Simulation summary

According to HSE06 hybrid DFT, a (110)-oriented surface of tetragonal CaScSe2 in P4/mmm, tetragonal (11.2-Å-thick slab) (remark: doubtful: it includes the strain energy of another functional's geometry) has a surface formation energy of 0.37 J/m2.

At the TM level, a (100)-oriented surface of tetragonal LaPtGe3 in I4mm, tetragonal (4.5-Å-thick slab) (remark: doubtful: it includes the strain energy of another functional's geometry) shows a surface formation energy of 1.06 J/m2.

According to GGA-PBEsol, a (100)-oriented surface of orthorhombic Rb3AuSn4 in Pmmn, orthorhombic (17.7-Å-thick slab) has a surface formation energy of 0.26 J/m2.

According to HISS, a (11-20)-oriented surface of trigonal SrLaZn2Si2 in P-3m1, trigonal (8.4-Å-thick slab) (remark: doubtful: it includes the strain energy of another functional's geometry) has a surface formation energy of 1.24 J/m2.

According to DFT-LDA, the (100) surface of Cd3Zn3S4Se2 in C2 (6.0 Å film) (remark: doubtful: it includes the strain energy of another functional's geometry) has a surface formation energy of 0.53 J/m2.

At the r2SCAN+D3(BJ) level, a (100)-oriented surface of orthorhombic Sr2Cu3O5 in Cmmm, orthorhombic (3.9-Å-thick slab) shows a surface formation energy of 1.29 J/m2.

According to r2SCAN+rVV10, a (010)-oriented surface of monoclinic Sc2Fe2CSn2 in C2/m, monoclinic (5.1-Å-thick slab) has a surface formation energy of 1.71 J/m2.

According to HSE12s, a (110)-oriented surface of orthorhombic Pt3Ag7 in Pmm2, orthorhombic (9.2-Å-thick slab) (remark: doubtful: it includes the strain energy of another functional's geometry) has a surface formation energy of 0.90 J/m2.

At the GGA-PBEsol level, the (010) surface of VNiGe in Pnma (5.4 Å film) (remark: doubtful) shows a surface formation energy of 2.47 J/m2.

According to r2SCAN+rVV10, the (010) surface of RbTlAu2I4 in I222 (12.8 Å film) has a surface formation energy of 0.19 J/m2.

At the HSE06 hybrid DFT level, a (110)-oriented surface of tetragonal Sc2PdCu2 in I4/mmm, tetragonal (11.6-Å-thick slab) (remark: doubtful: it includes the strain energy of another functional's geometry) shows a surface formation energy of 1.31 J/m2.

At the HSE03 level, a (100)-oriented surface of tetragonal InAl2As2Sb in I-4m2, tetragonal (4.2-Å-thick slab) (remark: doubtful: it includes the strain energy of another functional's geometry) shows a surface formation energy of 0.51 J/m2.

According to GGA-PBEsol, a (110)-oriented surface of tetragonal CuAl4 in I4/mmm, tetragonal (4.0-Å-thick slab) has a surface formation energy of 1.26 J/m2.

According to GGA-PBEsol, a (110)-oriented surface of tetragonal V3Ni2 in I4/mmm, tetragonal (7.0-Å-thick slab) has a surface formation energy of 3.02 J/m2.

According to r2SCAN meta-GGA, the (110) surface of InGaBi2 in I-42d (4.6 Å film) has a surface formation energy of 0.30 J/m2.

At the SevenNet-0 (machine-learned potential) level, a (10-10)-oriented surface of trigonal Zn3S2Se in P31m, trigonal (5.8-Å-thick slab) shows a surface formation energy of 0.36 J/m2.

According to r2SCAN+SOC, a (100)-oriented surface of tetragonal SrLaSi4 in I-4m2, tetragonal (8.7-Å-thick slab) (remark: doubtful: it includes the strain energy of another functional's geometry) has a surface formation energy of 1.01 J/m2.

According to r2SCAN meta-GGA, the (101) surface of AgF2 in I4/mcm (8.6 Å film) has a surface formation energy of 0.47 J/m2.

According to SevenNet-l3i5 (machine-learned potential), the (110) surface of Mg2YNi in Cmcm (11.1 Å film) has a surface formation energy of 0.86 J/m2.

At the HSE12s level, a (100)-oriented surface of orthorhombic MgNiSn2 in Cmmm, orthorhombic (4.6-Å-thick slab) (remark: doubtful: it includes the strain energy of another functional's geometry) shows a surface formation energy of 0.84 J/m2.

At the PET-OMat-S (machine-learned potential) level, a (110)-oriented surface of orthorhombic PrGeSi in Imma, orthorhombic (4.3-Å-thick slab) shows a surface formation energy of 0.77 J/m2.

According to BEEF-vdW, a (110)-oriented surface of tetragonal Co4PdAl5 in P4/mmm, tetragonal (4.0-Å-thick slab) (remark: doubtful: it includes the strain energy of another functional's geometry) has a surface formation energy of 2.14 J/m2.

At the r2SCAN meta-GGA level, a (110)-oriented surface of orthorhombic MgLaNiAl in Cmc21, orthorhombic (7.9-Å-thick slab) shows a surface formation energy of 1.28 J/m2.

At the PET-OMat-S (machine-learned potential) level, the (110) surface of ScHfCo2 in P4/mmm (6.6 Å film) shows a surface formation energy of 1.65 J/m2.